Calculated properties

DFT-PBEsol run on polar orthorhombic (Pca21) HfO2 with Al on 12.5% of the cation sites and compensating vacancies on 3.12% of the O sites, (001) film at 0% biaxial strain, one quasi-random Hf28Al4O62 cell, uniform polarization reversal with the polar and spacer layers swapping roles (remark: the same calculation in r2SCAN+rVV10 missed its lab check; a more distorted form of the stress-free polar phase is lower; real films switch at far lower fields) finished: Ec (intrinsic, max. path slope, forward) = 5.7 MV/cm, intrinsic Ec from the steepest slope of the path (backward) = 6.2 MV/cm
r2SCAN+rVV10 run on amorphous InGaZnO4 with 6.9 OH per nm², band of the O-H stretch of hydrogen-bonded OH bonded to In and Zr (one mode per cell) at the reacting site before the step O-ZrCl3* + H2O → O-ZrCl2(OH)* + HCl (earlier: ZrCl4 binds at O-H and loses Cl as HCl), 1.2 nm² cell (remark: one small patch, and a learned potential made the glass; other bonds also changed, which the equation doesn't show) finished: avg. bond length (stretching bonds) = 1.031 Å, k∥ (Cartesian, interatomic, along the bond) = 22.4 eV/Å², d(H···O) = 1.50 Å
r2SCAN+rVV10 run on layered hexagonal (held flat) GaN with Zn on 12.5% of the cation sites and Sn on 12.5% of the cation sites, stress-free, one quasi-random Ga36Zn6Sn6N48 cell finished: unit-cell volume per cation site = 23.22 Å³, lattice constant ratio (c/a) = 1.424
RPBE-D3//r2SCAN+rVV10 run on SiHCl3 adsorbed on hydroxylated bixbyite In2O3(111), with 3.4 bridging OH per nm², coverage 0.56 per nm², intact (remark: not checked against measurements) finished: adsorption energy (negative if bound) = -1.00 eV
r2SCAN+rVV10 run on zinc blende Zn0.67Mg0.33O with Si on 2.08% of the cation sites and compensating vacancies on 2.08% of the cation sites, stress-free, one quasi-random Zn30Mg16SiO48 cell (remark: the same calculation in HSE06 missed its lab check) finished: computed energy band gap (counting any defect levels) = 1.6 eV
HISS run on tetragonal TiSrO3 (space group #140), Au replacing Ti, N↑ − N↓ equivalent to 1 μB at q = 0 and 0 μB at q = -1 (remark: one charge is never the lowest (negative U); depends on the cell's size; may include a distortion of the host itself; such barriers missed their lab check, and real ones can be far lower) finished: classical electron-capture energy barrier from the crossing of the configuration-coordinate curves, initial charge 0 = 0.05 eV, Marcus barrier for conduction-band electron capture by the 0 charge state = 0.05 eV, Eb,p (classical, CC diagram, q = -1 before capture) = 0.18 eV, Marcus barrier for hole capture in charge state -1 = 0.12 eV
r2SCAN with HSE06 band edges run on rutile GeO2 (space group #136), Mo interstitial defect (remark: a lower state may be missing; an unsure finite-size correction) finished: zero-phonon line for hole capture in charge state +2 = 2.07 eV, structural relaxation energy after a defect of charge +2 captures a hole = 0.89 eV, average phonon energy for hole capture in charge state +2 = 75 meV, lower bound on the electron–phonon coupling strength (Huang–Rhys S) for hole capture at defect charge +2 = 11.9, classical activation barrier to radiationless hole capture at a centre of charge +2 = 0.39 eV, free-to-bound emission linewidth at room temperature (hole capture in charge state +2) = 0.64 eV
PBEsol ΔSCF on HSE06 geometries run on amorphous ZrO2 on an amorphous SiO2 substrate, O atom (bonded to 3 Zr at 2.06 to 2.13 Å; 2.6 Å from the defect's centre; 2.1 Å into the amorphous ZrO2 from the interface) at interstitial H (charge -1; 0.4 Å into the amorphous SiO2 from the interface) in a stack (remark: atoms' shifts narrowly missed their lab check; one small model of the interface; includes a wider rearrangement of the stack) finished: O 1s chemical shift relative to the same atom in the absence of the defect = -0.06 eV, O 1s chemical shift due to initial-state effects, relative to the same atom in the defect-free system = -0.07 eV, final-state component of the O 1s CLS vs. the same atom in the defect-free cell = 0.01 eV
r2SCAN+rVV10 run on Nb_6 on clean TaC(100), without surface reaction (remark: this method missed its lab check; the program warned about an electronic state) finished: energy of the heaped or upright form relative to the flat-lying form = 1.13 eV
DD-RSH-CAM run on tetragonal ZnMgSe2 (space group #115), P interstitial defect, chemically ordered alloy (remark: the guest may have taken a host atom's site) finished: P–Se nearest-neighbour bond length for charge +3 = 2.27 Å
PBEsol ΔSCF on HSE06 geometries run on Si3N4/GaN system (polar GaN orientations), Si atom (bonded to 3 N at 1.64 to 1.71 Å; 1.9 Å from the defect's centre; 4.5 Å into the amorphous Si3N4 from the interface at the N face (000-1) of GaN) at an N vacancy (charge +3; 5.3 Å into the amorphous Si3N4 from the interface at the N face (000-1) of GaN) in a stack (remark: atoms' shifts narrowly missed their lab check; one small model of the interface; includes a wider rearrangement of the stack; the frozen core made Si's shifts 12% too large in test molecules) finished: Si 2p chemical shift relative to the same atom in the absence of the defect = 1.09 eV, Si 2p chemical shift due to initial-state effects, relative to the same atom in the defect-free system = 1.47 eV, final-state component of the Si 2p CLS vs. the same atom in the defect-free cell = -0.38 eV
DFT-r2SCAN run on extra Co atom in amorphous phosphosilicate with eight Si per P, 0 charge state, average over supercells (remark: not checked against measurements; the glass is a bond-switching model; a lower path may be missing) finished: Em for migration 10 Å away from the lowest-energy site = 2.31 eV
DFT-r2SCAN run on a-In-Ga-O (cation ratio In:Ga = 1:5), O atom (neighbours Ga at 1.84 Å (which has 4 O), Ga at 1.85 Å (4 O), Ga at 1.97 Å (5 O); 2.57 Å from the defect) at an O vacancy holding one H (charge +1; as H on metal; the missing O was bonded to 3 Ga; nearest metals Ga at 2.0 Å, Ga at 2.1 Å, Ga at 2.2 Å, In at 3.5 Å and In at 3.7 Å) (remark: not checked against measurements; a learned potential made the glass; without the cell's charged background, about 0.2 eV higher per unit of positive charge; with the core hole its sign may differ) finished: initial-state chemical shift of the O 1s binding energy from its mean in the defect-free film = 0.49 eV, initial-state ΔBE(O 1s) vs. the same atom without the defect = 0.61 eV
DFT-r2SCAN run on a-In-Ga-O (cation ratio In:Ga = 2:1), O atom (bonded to 1 In and 2 Ga; to 2 In and 2 Ga without the defect; 2.91 Å from the defect) at an O vacancy (charge 0; the missing O was bonded to 2 In and 2 Ga; nearest metals In at 1.8 Å, Ga at 1.8 Å, In at 2.1 Å, Ga at 2.3 Å and Ga at 3.7 Å) (remark: not checked against measurements; a learned potential made the glass; with the core hole its sign may differ) finished: initial-state chemical shift of the O 1s binding energy from its mean in the defect-free film = -0.02 eV, initial-state ΔBE(O 1s) vs. the same atom without the defect = 0.05 eV
rev-vdW-DF2//r2SCAN+rVV10 run on otherwise hydrogen-covered, 2×1-reconstructed (001) surface of silicon, reaction Ge2H5* + H* → GeH2* + GeH4(g) (elimination from an adsorbed fragment; the group's GeH3 leaves with the other site's H, and its Ge atom bonds to that site) at the two atoms of one dimer (Si-Ge2H5 and Si-H), 2.36 nm² supercell (remark: not checked against measurements; a higher saddle may lie on the way; other bonds change too; the saddle covers only part of the step) finished: back-reaction barrier from the surface-bound products = 1.06 eV
ωB97M-V//ωB97X-D3(BJ) run on oxidative addition reaction PtCl2(CO) + H2S → PtH(SH)Cl2(CO) in the gas phase finished: Eckart-barrier tunneling enhancement factor at the highest saddle point at 100 °C = 1, Eckart-barrier tunneling enhancement factor at the highest saddle point at 200 °C = 1, Eckart-barrier tunneling enhancement factor at the highest saddle point at 300 °C = 1, Eckart-barrier tunneling enhancement factor at the highest saddle point at 400 °C = 1